First-principles data

At the DFT-PBEsol level, BaCaSn2O6 [Imm2, no. 44] (remark: doubtful) shows a mh* (harmonic average over directions) of 2.143 m₀.
According to DFT-PBEsol, Rb2CaCd2O4 [C2/m] (remark: doubtful) has a mh* (harmonic average over directions) of 1.797 m₀.